| formula | symmetry | case | functional | result |
|---|---|---|---|---|
| orthorhombic calcium zirconate | Pnma | - | DD-r2SCANH | theoretical largest eigenvalue gap in the neighborhood of the Fermi level 6.694 eV; theoretical HOMO-LUMO gap 6.694 eV |
| ScPd2In7 | I4/mmm | neutral In vacancy (4-fold site), 30-atom cell, from the pure elements | SevenNet-l3i5 (machine-learned potential) | E_form 0.78 eV |
| TaRhCu3Ni | R3m | - | r2SCAN+rVV10 | mean atomic volume 12.3 A^3/atom |
| (110)-oriented cubic RuBa2LiO6 surface | Fm-3m | 11.3 Å film | optB88-vdW | electronic DOS in a window of about ±0.2 eV centered on the Fermi energy 0.531 states/eV per atom; DOS spin polarization near EF 48.00 %; maximum site-projected spin moment 0.584 Bohr magnetons |
| SrLa2AlO | P4/mmm | neutral O vacancy, 30-atom cell | GGA-PBEsol | electronic DOS in a window of about ±0.4 eV centered on the Fermi energy 0.712 states/eV per atom |
| ScTe4 | - | (100) thin film, about 13 Å thick | LDA+SOC | E_vac − E_VBM 5.10 eV |
| MoIr8 | I4/mmm | - | GGA-PBEsol | compression modulus 376 GPa |
| NaBC | P-6m2 | - | HSEsol | compression modulus 147 GPa |